* S at the coincidence interface of Mo(110) with Ti-terminated TiN(111), one solute atom per 0.98 nm², matched at 14:13 surface cells, rotated by 0.8°, TiN strained by 0.2% and -2.7%: r²SCAN (remark: this method missed its lab check; an idealized interface, with no sites tried inside the TiN) change in ideal work of separation per segregant atom, Rice-Wang thermodynamic model, segregant on the Mo fracture surface (negative if embrittling) -3.22 eV, W_sep(segregated) − W_sep(clean), solute on the Mo free surface -0.52 J/m²
* unsupported (011) nanosheet comprising 8 cationic layers of m-HfO₂ (P21/c), HCl coverage of 3 per 37 Å² on each side: one-shot HSE06 on r²SCAN+rVV10 orbitals and geometries (remark: not checked against measurements) E_surf (mean of both faces, relative to the crystal and free HCl at 0 K) -0.19 J/m², total energy referenced to the bulk monoclinic (P21/c) crystal and isolated HCl molecules at T = 0 K -56.4 meV per cation, ΔE_ads per HCl vs. the bare slab (exothermic if negative) -1.402 eV
* the fourth transition state in the aqueous cleavage of the Si-Si bond of Si(SiH3)2(OH)-SiH3 (a cluster model of silicon) by water, 4 further explicit waters, in pure water, associative path; at this point: 2 H transfers: B3LYP-D4/C-PCM r(Si–Si_leaving) 3.965 Å, imaginary frequency (absolute value) 735 cm^-1
* amorphous In-Ga-Zn oxide (In:Ga:Zn = 3:1:1), O atom (bonded to 4 In; 3.59 Å from the defect) at an O vacancy (charge +2; the missing O was bonded to 3 In; nearest metals In at 2.6 Å, In at 2.6 Å, In at 2.7 Å, In at 3.1 Å and In at 3.5 Å): HSE06 on r²SCAN geometries (remark: such values missed their lab check; a learned potential made the glass) oxygen-17 quadrupolar coupling C_Q -2.44 MHz
* Si₃₆O₇₅H₆ model of amorphous SiO₂ with a 1:6 OH-to-Si ratio, one N2 molecule, at one supercell's bottleneck, ringed by 10 Si and 10 O atoms and centred 2.31 Å from the nearest atom of the empty host, with a closest N–O contact of 2.62 Å: transition-state theory on r²SCAN+rVV10 (remark: not checked against measurements; the glass is a bond-switching model; the top is approximate, as no saddle converged; uncertain by an order of magnitude or more; a real film may be far more permeable) log10 of that cell's dilute-gas permeability in mol/(m s Pa) at 25 °C -22.0, log10 of that cell's dilute-gas permeability in mol/(m s Pa) at 200 °C -19.3, log10 of that cell's dilute-gas permeability in mol/(m s Pa) at 400 °C -17.9
* F⁻ + WF₅⁺ ion-pair channel of gas-phase WF₆ under electron impact: CCSD(T)//ωB97X-D3(BJ) (remark: not checked against measurements; some of this molecule's thresholds have a large triples correction) 0 K thermochemical limit for the reaction 10.78 eV
* methyl-functionalized amorphous SiO₂ (model of SiOCH) with 2.8 Si-CH₃/nm² and 1.4 OH/nm², reaction [C4H12NSi]* + Ru(PhEt)(Et-chd) → [C4H12NSi]Ru(PhEt)* + Et-chd (Ru(PhEt)(Et-chd) = (1-ethyl-1,4-cyclohexadiene)(ethylbenzene)ruthenium) at a full inhibitor layer of bis(dimethylamino)dimethylsilane (bound by SiMe2(NMe2)2 + H* → SiC4H12N* + C2H7N; 0.7 per nm²), cell footprint 1.45 nm², gas pressure set to 10 Pa: transition-state theory on ωB97M-V//r²SCAN+rVV10 (remark: not checked against measurements; from a constrained structure, not a true saddle; one patch of a glass that a learned potential made; other bonds change too; the slab may have a lower form; with estimated vibrations) log10 of net reaction events per site per second at 150 °C, disregarding competing reactions -26.5, log10 of net reaction events per site per second at 250 °C, disregarding competing reactions -21.9, log10 of net reaction events per site per second at 350 °C, disregarding competing reactions -18.8
* substitutional nitrogen impurity (N_O) in an amorphous oxide of Ga and Zn in the atomic ratio 5:1, at the oxygen site whose three bonds to gallium measured 1.87, 1.93 and 1.95 Å before defect formation: HSE06 (relaxed in HSE06) (remark: a learned potential made the glass; not checked against measurements, and a related check on crystals missed; one site in one model) effective U of the defect -0.03 eV
* bare W(110), reaction RuO4 → RuO3* + O* (dissociative adsorption), 1.13 nm² cell: RPBE//r²SCAN+rVV10 (remark: r2SCAN+rVV10 missed its lab check on barriers; a higher saddle may lie on the way; a lower path may exist; a structure isn't fully relaxed; other bonds change too; the path was followed in a higher electronic state; the saddle covers only a later part of the step) transition state energy with respect to the isolated reactants -6.07 eV, activation energy of the reverse reaction 0.90 eV
* TiO₂/HfO₂ superlattice (rutile phase, (110) stacking), 1 and 3 cation planes in turn, stress-free, space group Pm, the ideal rutile cell's axes a ≤ b, single domain at 0 K and fixed strain: r²SCAN+rVV10 with PBEsol's Born charges and ε∞ (remark: this method missed its lab check; the cell is polar, so this may be a frozen ferroelectric's response; undoped rutile TiO2 comes out much too soft) mean zero-frequency dielectric permittivity ε(0) 30.1, static k value (out of plane) 29.5, εs along a 29.2, static permittivity εb 29.2, c-axis static dielectric constant 31.9
* AlN(0001) with 3/4 ML NH₂ and 1/4 ML NH₃ on the top-layer Al atoms, reaction N-H* + MoO2Br2 → N-MoOBr2(OH)*, lateral cell area: 1.00 nm²: optB88-vdW//r²SCAN+rVV10 (remark: r2SCAN+rVV10 missed its lab check on barriers; a lower path may exist; a proton moves first, over the path's highest saddle; the polar slab has an unscreened field) transition-state energy of a proton's move on adsorption (relative to the separated reactants) -0.02 eV
* step with initial state cyclo[C(CH(CH₃)₂)CH₂CH₂CH(CH₃)CH₂CH₂]* and final state cyclo[C(CH(CH₃)₂)CH₂CH₂CH(CH₃)CH₂CH]* + H* on Ru (101̄1): RPBE//rev-vdW-DF2 reaction barrier measured from the adsorbed reactant 0.18 eV